(001) Al2Mn surface (C2/c, No. 15) / DFT-r2SCAN / surface energy 1.11 J/m²
La2FeMoO6 (P21/c), (10-1) surface / DFT-r2SCAN (remark: may be polar) / surface energy 1.29 J/m²
(001) Ir2CrTi surface (I4/mmm, No. 139) / DFT-r2SCAN / surface energy 2.70 J/m²
(11-21) RhNiCo4 surface (P-6, No. 174) / DFT-r2SCAN / surface energy 2.42 J/m²
(001) Mo3LaSr3O12 surface (P-1, No. 2) / r2SCAN+U / surface energy 0.58 J/m²
(111) CoBr2 surface (Pnma, No. 62) / r2SCAN+rVV10 / surface energy 0.43 J/m²
(311) SnTiMn2 surface (Fm-3m, No. 225) / DFT-r2SCAN / surface energy 1.49 J/m²
FeNi3 (P63/mmc), (10-10) surface / DFT-r2SCAN / surface energy 2.34 J/m²
(301) CuLuO3 surface (Pnma, No. 62) / r2SCAN+U (remark: may be polar) / surface energy 1.38 J/m²
(22-1) B4C surface (Cm, No. 8) / DFT-r2SCAN (remark: may be polar) / surface energy 3.40 J/m²
Bi2RuO6 (P-1), (110) surface / DFT-r2SCAN (remark: perhaps lowered by a distortion) / surface energy 0.78 J/m²
(11-24) ThPH surface (P6_3/mmc, No. 194) / DFT (LDA) / surface energy 1.60 J/m²
(1-21) Re2IrRhCu2S8 surface (P-1, No. 2) / DFT-r2SCAN / surface energy 0.59 J/m²
AgNiPd3Se4 (P21), (101) surface, no spin / DFT-r2SCAN / surface energy 0.56 J/m²
(210) RaSiF6 surface (F-43m, No. 216) / DFT-r2SCAN / surface energy 0.42 J/m²
(001) Ni4Fe surface (I4/m, No. 87) / DFT-r2SCAN / surface energy 2.51 J/m²
Ca2BiO4 (Pbam), (011) surface / DFT-r2SCAN / surface energy 0.67 J/m²
CoNiB (Ima2), (100) surface / DFT-r2SCAN / surface energy 2.63 J/m²
(001) V4Fe2NiB7N7Br6Cl8 surface (P1, No. 1) / r2SCAN+rVV10 / surface energy 0.11 J/m²
(100) SnAlLiSe4 surface (I-4, No. 82) / DFT-r2SCAN / surface energy 0.55 J/m²
(100) Ce2SrSe4 surface (I-42d, No. 122) / DFT-r2SCAN / surface energy 0.68 J/m²
(110) RuMn surface (Pm-3m, No. 221) / DFT-r2SCAN / surface energy 2.46 J/m²
(211) spinel Zn2SiO4 surface / DFT-r2SCAN / surface energy 1.16 J/m²
GeSeS2 (R-3), (10-11) surface / DFT-r2SCAN (remark: perhaps lowered by a distortion) / surface energy 0.19 J/m²